DFT results

Crystal & Case & Method & Remark & Result \\
\hline
β-Mo$_2$N(001) surface reaction MoNF$_4$(ad) + H(ad) → MoNF$_3$(ad) + HF(ad) (Mo/N termination) & - & harmonic transition-state theory on rev-vdW-DF2 & this method missed its lab check on barriers & log10 of the forward rate constant in site⁻¹ s⁻¹ at 200 °C and unit coverages -2.7; log10 of the forward rate constant in site⁻¹ s⁻¹ at 300 °C and unit coverages 0.2; log10 of the forward rate constant in site⁻¹ s⁻¹ at 400 °C and unit coverages 2.2; log10 of the reverse rate constant in s⁻¹ at 300 °C, per site at unit coverages 7.9 \\
splitting of surface-bound RuO(acac) into RuO* and acac* at Ru(0001) & acac: acetylacetonate & harmonic transition-state theory on RPBE//rev-vdW-DF2 & close to its periodic image, so may depend on the cell's size; the barrier may be too low, as DFT didn't follow the whole path & log10 k$_{fwd}$ (s⁻¹) at 200 °C 3.4; log10 k$_{fwd}$ (s⁻¹) at 300 °C 5.1; log10 k$_{fwd}$ (s⁻¹) at 400 °C 6.3; log10 of the reverse rate constant in s⁻¹ at 300 °C, per site at unit coverages 4.1 \\
bond scission of adsorbed CH$_2$CHCCH that gives CH$_2$CHCC* and H* on molybdenum (111) & - & harmonic transition-state theory on rev-vdW-DF2 & this method missed its lab check on barriers & log10 k$_{fwd}$ (s⁻¹) at 200 °C 10.2; log10 k$_{fwd}$ (s⁻¹) at 300 °C 10.8; log10 k$_{fwd}$ (s⁻¹) at 400 °C 11.1; log10 of the reverse rate constant in s⁻¹ at 300 °C, per site at unit coverages 5.5; log10 of the reactive sticking probability at 300 °C 0.0 \\
BBr(a) → B(a) + Br(a) dissociation step on the W(110) facet & - & harmonic transition-state theory on r²SCAN+rVV10//rev-vdW-DF2 & the same calculation in rev-vdW-DF2 missed its lab check on barriers & log10 k$_{fwd}$ (s⁻¹) at 200 °C 11.0; log10 k$_{fwd}$ (s⁻¹) at 300 °C 11.2; log10 k$_{fwd}$ (s⁻¹) at 400 °C 11.4; log10 of the reverse rate constant in s⁻¹ at 300 °C, per site at unit coverages 3.3 \\
the reaction SiCl3* → SiCl2* + Cl* on Si-terminated IrSi(011) (axes b < a < c) & - & harmonic transition-state theory on rev-vdW-DF2 & this method missed its lab check on barriers & log10 k$_{fwd}$ (s⁻¹) at 200 °C 12.5; log10 k$_{fwd}$ (s⁻¹) at 300 °C 12.5; log10 k$_{fwd}$ (s⁻¹) at 400 °C 12.6; log10 of the reverse rate constant in s⁻¹ at 300 °C, per site at unit coverages 6.5 \\
reaction AlH2(dmap)* → AlH2* + dmap* on Al-terminated θ-CuAl2(001) & dmap: 1-dimethylamino-2-propoxide & harmonic transition-state theory on RPBE//rev-vdW-DF2 & DFT didn't follow the whole path & log10 k$_{fwd}$ (s⁻¹) at 200 °C -1.0; log10 k$_{fwd}$ (s⁻¹) at 300 °C 1.5; log10 k$_{fwd}$ (s⁻¹) at 400 °C 3.3; log10 of the reverse rate constant in s⁻¹ at 300 °C, per site at unit coverages 5.0; log10 of the reactive sticking probability at 300 °C -7.8 \\
reaction SiN(C(CH3)(NCH3))(CH3)* → Me-amd* + Si* on Ru/Si-terminated CsCl-type RuSi(110) & Me-amd: N,N'-dimethylacetamidinate & harmonic transition-state theory on r²SCAN+rVV10//rev-vdW-DF2 & the same calculation in rev-vdW-DF2 missed its lab check on barriers; the barrier may be far too high, as the path may not begin at the reactant's lowest pose & log10 k$_{fwd}$ (s⁻¹) at 200 °C 7.8; log10 k$_{fwd}$ (s⁻¹) at 300 °C 8.6; log10 k$_{fwd}$ (s⁻¹) at 400 °C 9.2; log10 of the reverse rate constant in s⁻¹ at 300 °C, per site at unit coverages 9.3 \\
decomposition of chemisorbed or physisorbed Ti(NH)Br$_3$ to surface-bound TiNBr$_3$ and H on N/Ti-terminated TiN(100) & - & harmonic transition-state theory on r²SCAN+rVV10//rev-vdW-DF2 & the same calculation in rev-vdW-DF2 missed its lab check on barriers & log10 k$_{fwd}$ (s⁻¹) at 200 °C -3.1; log10 k$_{fwd}$ (s⁻¹) at 300 °C -0.4; log10 k$_{fwd}$ (s⁻¹) at 400 °C 1.6; log10 of the reverse rate constant in s⁻¹ at 300 °C, per site at unit coverages 6.4 \\
Ta(CH$_3$)$_2$(NH$_3$)Cl$_2$* dissociation into Ta(CH$_3$)(NH$_3$)Cl$_2$* + CH$_3$* on the nitrogen-terminated (10$\bar{1}$1) surface of ε-TaN & - & harmonic transition-state theory on rev-vdW-DF2 & this method missed its lab check on barriers & log10 k$_{fwd}$ (s⁻¹) at 200 °C 7.9; log10 k$_{fwd}$ (s⁻¹) at 300 °C 8.7; log10 k$_{fwd}$ (s⁻¹) at 400 °C 9.2; log10 of the reverse rate constant in s⁻¹ at 300 °C, per site at unit coverages 1.9 \\
surface step Ta(CH$_3$)$_3$Cl$_2$* + AlI$_2$* → Ta(CH$_3$)$_3$Cl* + AlClI$_2$* on the aluminum-terminated (110) face of Al$_3$Ta & - & harmonic transition-state theory on r²SCAN+rVV10//rev-vdW-DF2 & the same calculation in rev-vdW-DF2 missed its lab check on barriers; an adsorbed state has a lower form, perhaps behind a barrier; only an estimate, as no saddle converged & log10 of the forward rate constant in site⁻¹ s⁻¹ at 200 °C and unit coverages 10.0; log10 of the forward rate constant in site⁻¹ s⁻¹ at 300 °C and unit coverages 10.6; log10 of the forward rate constant in site⁻¹ s⁻¹ at 400 °C and unit coverages 10.9 \\
reaction H2* + Cl* → HCl* + H* on Si/Ti-terminated C54-TiSi2(131) (axes a < b < c) & - & harmonic transition-state theory on RPBE//rev-vdW-DF2 & freeing the products takes more than this barrier; a reactant or product has no intact minimum & log10 of the forward rate constant in site⁻¹ s⁻¹ at 200 °C and unit coverages -4.4; log10 of the forward rate constant in site⁻¹ s⁻¹ at 300 °C and unit coverages -1.7; log10 of the forward rate constant in site⁻¹ s⁻¹ at 400 °C and unit coverages 0.3 \\
Ti(N(CH$_3$)$_2$)2Cl$_2$* + Al(C$_2$H$_5$)$_2$* → Ti(N(CH$_3$)$_2$)2Cl* + Al(C$_2$H$_5$)$_2$Cl* on the Al-terminated Al$_3$Ti(110) surface & - & harmonic transition-state theory on RPBE//rev-vdW-DF2 & - & log10 of the forward rate constant in site⁻¹ s⁻¹ at 200 °C and unit coverages 4.5; log10 of the forward rate constant in site⁻¹ s⁻¹ at 300 °C and unit coverages 5.9; log10 of the forward rate constant in site⁻¹ s⁻¹ at 400 °C and unit coverages 6.8; log10 of the reverse rate constant in s⁻¹ at 300 °C, per site at unit coverages 3.6 \\
WBr(a) → W(a) + Br(a) dissociation step on the Si-terminated (112) facet of tetragonal WSi$_2$ & - & harmonic transition-state theory on RPBE//rev-vdW-DF2 & - & log10 k$_{fwd}$ (s⁻¹) at 200 °C -1.3; log10 k$_{fwd}$ (s⁻¹) at 300 °C 1.1; log10 k$_{fwd}$ (s⁻¹) at 400 °C 2.8; log10 of the reverse rate constant in s⁻¹ at 300 °C, per site at unit coverages 10.0 \\
bond scission of adsorbed CH$_2$CO that gives CHCO* and H* on nickel (111) & - & harmonic transition-state theory on rev-vdW-DF2 & this method missed its lab check on barriers & log10 k$_{fwd}$ (s⁻¹) at 200 °C 10.0; log10 k$_{fwd}$ (s⁻¹) at 300 °C 10.6; log10 k$_{fwd}$ (s⁻¹) at 400 °C 11.0; log10 of the reverse rate constant in s⁻¹ at 300 °C, per site at unit coverages 6.0; log10 of the reactive sticking probability at 300 °C 0.0 \\
surface reaction cyclo[C(O)CH$_2$CH$_2$CHCHCH$_2$CH$_2$CH](ads) → cyclo[C(O)CH$_2$CHCHCHCH$_2$CH$_2$CH](ads) + H(ads) on Cu(111) & - & harmonic transition-state theory on optB88-vdW//rev-vdW-DF2 & the same calculation in rev-vdW-DF2 missed its lab check on barriers & log10 k$_{fwd}$ (s⁻¹) at 200 °C 1.4; log10 k$_{fwd}$ (s⁻¹) at 300 °C 3.3; log10 k$_{fwd}$ (s⁻¹) at 400 °C 4.7; log10 of the reverse rate constant in s⁻¹ at 300 °C, per site at unit coverages 7.0 \\
CHCHCCO* dissociation into CHCHC* and CO* on Ir(111) & - & harmonic transition-state theory on rev-vdW-DF2 & this method missed its lab check on barriers & log10 k$_{fwd}$ (s⁻¹) at 200 °C 9.9; log10 k$_{fwd}$ (s⁻¹) at 300 °C 10.5; log10 k$_{fwd}$ (s⁻¹) at 400 °C 11.0; log10 of the reverse rate constant in s⁻¹ at 300 °C, per site at unit coverages 2.0 \\
the reaction Rh(C2H4)Cl2* → RhCl2* + C2H4* on Al/Rh-terminated RhAl(110) & - & harmonic transition-state theory on rev-vdW-DF2 & this method missed its lab check on barriers; DFT didn't follow the whole path & log10 k$_{fwd}$ (s⁻¹) at 200 °C 7.8; log10 k$_{fwd}$ (s⁻¹) at 300 °C 8.8; log10 k$_{fwd}$ (s⁻¹) at 400 °C 9.5; log10 of the reverse rate constant in s⁻¹ at 300 °C, per site at unit coverages 5.1 \\
the reaction AlH2(Cp)* → AlH(Cp)* + H* on Al-terminated γ-TiAl(110) & - & harmonic transition-state theory on RPBE//rev-vdW-DF2 & a bond is so stretched that an adsorbate may be little more than its pieces; the saddle has no imaginary mode on a rigid slab; the path may not begin at the reactant's pose & log10 k$_{fwd}$ (s⁻¹) at 200 °C 10.6; log10 k$_{fwd}$ (s⁻¹) at 300 °C 11.0; log10 k$_{fwd}$ (s⁻¹) at 400 °C 11.3 \\
the reaction CCHCHCC* → CHCC* + CHC* on Al/Ni-terminated NiAl(110) & - & harmonic transition-state theory on optB88-vdW//rev-vdW-DF2 & the same calculation in rev-vdW-DF2 missed its lab check on barriers & log10 k$_{fwd}$ (s⁻¹) at 200 °C -3.6; log10 k$_{fwd}$ (s⁻¹) at 300 °C -0.7; log10 k$_{fwd}$ (s⁻¹) at 400 °C 1.4; log10 of the reverse rate constant in s⁻¹ at 300 °C, per site at unit coverages 6.2 \\
reaction cyclo[CH2CHCHCHCHCH]* → C6H6* + H* on Si-terminated TiSi(210) (axes b < c < a) & - & harmonic transition-state theory on rev-vdW-DF2 & this method missed its lab check on barriers & log10 k$_{fwd}$ (s⁻¹) at 200 °C 9.8; log10 k$_{fwd}$ (s⁻¹) at 300 °C 10.6; log10 k$_{fwd}$ (s⁻¹) at 400 °C 11.2; log10 of the reverse rate constant in s⁻¹ at 300 °C, per site at unit coverages 4.5 \\
the reaction Al(C2H5)2(MeCp)* → Al(C2H5)(MeCp)* + C2H5* on Al/Sc-terminated Al3Sc(111) & - & harmonic transition-state theory on optB88-vdW//rev-vdW-DF2 & the same calculation in rev-vdW-DF2 missed its lab check on barriers & log10 k$_{fwd}$ (s⁻¹) at 200 °C 6.7; log10 k$_{fwd}$ (s⁻¹) at 300 °C 7.7; log10 k$_{fwd}$ (s⁻¹) at 400 °C 8.4; log10 of the reverse rate constant in s⁻¹ at 300 °C, per site at unit coverages 7.2; log10 of the reactive sticking probability at 300 °C 0.0 \\
Langmuir–Hinshelwood step acac(a) + CH$_3$CH$_2$OH(a) → Hacac(a) + CH$_3$CH$_2$O(a) over Co(0001) & Hacac: acetylacetone (enol), acac: acetylacetonate & harmonic transition-state theory on RPBE//rev-vdW-DF2 & - & log10 of the forward rate constant in site⁻¹ s⁻¹ at 200 °C and unit coverages 7.8; log10 of the forward rate constant in site⁻¹ s⁻¹ at 300 °C and unit coverages 8.5; log10 of the forward rate constant in site⁻¹ s⁻¹ at 400 °C and unit coverages 9.0; log10 of the reverse rate constant in s⁻¹ at 300 °C, per site at unit coverages 9.5 \\
the reaction SiHOC(CH3)(CHC(CH3)(O))* → acac* + SiH* on Si-terminated CoSi2(111) & acac: acetylacetonate & harmonic transition-state theory on r²SCAN+rVV10//rev-vdW-DF2 & the same calculation in rev-vdW-DF2 missed its lab check on barriers; the barrier may be too low, as DFT didn't follow the whole path & log10 k$_{fwd}$ (s⁻¹) at 200 °C -0.4; log10 k$_{fwd}$ (s⁻¹) at 300 °C 2.0; log10 k$_{fwd}$ (s⁻¹) at 400 °C 3.7; log10 of the reverse rate constant in s⁻¹ at 300 °C, per site at unit coverages 2.6 \\
elementary step HCl* + O* → OH* + Cl* on NbSi$_2$(10$\bar{1}$2) with Si termination & - & harmonic transition-state theory on RPBE//rev-vdW-DF2 & the surface itself rearranges & log10 of the forward rate constant in site⁻¹ s⁻¹ at 200 °C and unit coverages 9.3; log10 of the forward rate constant in site⁻¹ s⁻¹ at 300 °C and unit coverages 9.7; log10 of the forward rate constant in site⁻¹ s⁻¹ at 400 °C and unit coverages 10.0; log10 of the reverse rate constant in s⁻¹ at 300 °C, per site at unit coverages 4.5 \\
reaction SiH4* + Cl* → SiH3* + HCl* on Si-terminated ZrSi2(021) (axes c < a < b) & - & harmonic transition-state theory on rev-vdW-DF2 & this method missed its lab check on barriers; probably too high; only an estimate, as no saddle converged & log10 of the forward rate constant in site⁻¹ s⁻¹ at 200 °C and unit coverages -1.5; log10 of the forward rate constant in site⁻¹ s⁻¹ at 300 °C and unit coverages 0.9; log10 of the forward rate constant in site⁻¹ s⁻¹ at 400 °C and unit coverages 2.7; log10 of the reverse rate constant in s⁻¹ at 300 °C, per site at unit coverages 6.6 \\
the reaction CCHCHCCCHO* → CCHCHCCCO* + H* on Rh(211) & - & harmonic transition-state theory on r²SCAN+rVV10//rev-vdW-DF2 & the same calculation in rev-vdW-DF2 missed its lab check on barriers; the slab's lower magnetic state isn't used & log10 k$_{fwd}$ (s⁻¹) at 200 °C 8.2; log10 k$_{fwd}$ (s⁻¹) at 300 °C 9.0; log10 k$_{fwd}$ (s⁻¹) at 400 °C 9.6; log10 of the reverse rate constant in s⁻¹ at 300 °C, per site at unit coverages 7.1 \\
reaction Pt(MeCp)(CH3)3* → Pt(cyclo[C(CH2)CHCHCHCH])(CH3)3* + H* on Si-terminated PtSi(011) (axes b < a < c) & - & harmonic transition-state theory on rev-vdW-DF2 & this method missed its lab check on barriers & log10 k$_{fwd}$ (s⁻¹) at 200 °C 5.3; log10 k$_{fwd}$ (s⁻¹) at 300 °C 6.6; log10 k$_{fwd}$ (s⁻¹) at 400 °C 7.5; log10 of the reactive sticking probability at 300 °C -3.2 \\
CH$_2$C* → CH$_2$* + C* on Al/Ir-terminated IrAl(110) & - & harmonic transition-state theory on RPBE//rev-vdW-DF2 & - & log10 k$_{fwd}$ (s⁻¹) at 200 °C -9.8; log10 k$_{fwd}$ (s⁻¹) at 300 °C -5.8; log10 k$_{fwd}$ (s⁻¹) at 400 °C -3.0; log10 of the reverse rate constant in s⁻¹ at 300 °C, per site at unit coverages 5.6 \\